Calculated properties

When a Mo interstitial defect in GaN (charge +1, spin 1/2, about C3v symmetry, nucleus: Mo with 6 N at 2.25 to 2.36 Å and 6 Ga at 2.30 to 2.69 Å, part of the defect and with the most spin) is calculated with PBEsol on HSE06 geometries (remark: transition-metal guests' couplings missed their lab check; the orbital term is left out, and may be large), the isotropic ⁹⁵Mo hyperfine coupling a is 52.0 MHz and the anisotropic ⁹⁵Mo hyperfine constant b (A∥ = a + 2b) is -23.6 MHz.